DFT results

DD-RSH-CAM predicts that Cu substituting for Hf (Cu_Hf) in HfZrO4 (P-1, #2) (chemically ordered alloy) (remark: this charge state isn't settled) has a nearest-neighbour Cu–O distance, charge state +3 of 1.83 Å and a copper displacement from the lattice site in the +3 charge state of 0.64 Å.
DD-RSH-CAM gives Cu substituting for Zn (Cu_Zn) in MgZnO2 (Pmc2_1, #26) (chemically ordered alloy) (remark: this charge state isn't settled) a nearest-neighbour Cu–O distance, charge state +3 of 1.81 Å, a copper displacement from the lattice site in the +3 charge state of 0.86 Å, a nearest-neighbour Cu–O distance, charge state +1 of 1.85 Å, a copper displacement from the lattice site in the +1 charge state of 0.05 Å, a nearest-neighbour Cu–O distance, charge state 0 of 1.93 Å and a copper displacement from the lattice site in the 0 charge state of 0.04 Å.